Task: estimate the transition-state theory on rev-vdW-DF2//r2SCAN+rVV10 (no better than guessing on published processes) result for the initial uptake of bis(ethylcyclopentadienyl)ruthenium after the inhibitor methoxytrimethylsilane (100 Pa; a full layer wherever it stays) on Ru(0001) (bare) versus SiOCH, represented by methylated amorphous SiO2 with 2.8 Si–CH3 and 1.4 OH per nm² (precursor supplied at 10 Pa) (remark: this method missed its lab check on sticking probabilities; first steps on ideal surfaces, not a film's selectivity; one patch of a glass that a learned potential made; the slab may have a lower form; this approach missed its lab check on selectivity; uptake on Ru(0001) is rough; uptake on SiOCH may be too high).
Answer: log10(R_Ru(0001)/R_SiOCH) for uptake at 250 °C 6.3 and log10(R_Ru(0001)/R_SiOCH) for uptake at 350 °C 4.6